DFT results

Q: What does GW (G0W0 from PBE) give for W2Se3S in Cm (biaxially strained by -3% in the (100) plane)?
A: The calculated VBM–CBM gap is 1.33 eV.

Task: estimate the MACE-MPA-0+D3(BJ) (machine-learned potential) result for TiSn4S10 in P-3m1.
Answer: atomic volume 21.5 A^3/atom

Task: estimate the DFT (PBE) result for Rb6BiAs in P4/mmm.
Answer: ρ 3.763 g cm⁻³, mean nearest-neighbour (NN) spacing 3.824 angstrom, unit-cell edge length a 6.266 angstrom, unit-cell parameter c 8.954 angstrom and average Rb-site bond length (first coordination sphere) 4.080 angstrom

Task: estimate the DFT (PBE) result for LaHF in F-43m (12 GPa) (remark: without LO-TO splitting).
Answer: maximum zone-center phonon frequency (no LO-TO splitting) 977 1/cm

Task: estimate the DFT-LDA result for Fe7Si4 in P-6m2 (at the lattice parameters of Fe7Ge4).
Answer: net magnetic moment μ 0.98 μB per atom

Task: estimate the PET-OMat-S (machine-learned potential) result for Pb3CdSeTe3 in Pmmm (-2.4% uniaxial strain along [010]).
Answer: strain energy 5.428 meV atom⁻¹ and uniaxial stress σ (positive in tension) -2.361 GPa

Task: estimate the DFT (PBEsol) result for CuInO3 in R3m.
Answer: atomic volume 11.3 A^3/atom

Experiment gives TiO2 (P42/mnm) a formation enthalpy of -218 kcal/mol (rutile).
Task: estimate the r2SCAN meta-GGA result for rutile TiO2 in P42/mnm (remark: doubtful: it includes the strain energy of another functional's geometry).
Answer: formation energy from the elements -3.36 eV per atom

Task: estimate the DFT (PBEsol) result for MgCdTe2 in P3m1.
Answer: lowest ω_opt(Γ) (< 0 if imaginary) 30.91 1/cm

Task: estimate the MACE-MPA-0 (machine-learned potential) result for Sn2GeSi in P-4m2 (biaxially strained by -0.5% in the (001) plane) (remark: without LO-TO splitting).
Answer: maximum zone-center phonon frequency (no LO-TO splitting) 297 1/cm

Q: What does GFN1-xTB (tight binding) give for Zr3S4 in Cmmm (biaxially strained by +1.5% in the (100) plane)?
A: The atomic volume is 22.0 A^3/atom.

Task: estimate the HSE06@PBE result for InGaAl2Sb4 in Pmm2.
Answer: calculated VBM–CBM gap 1.08 eV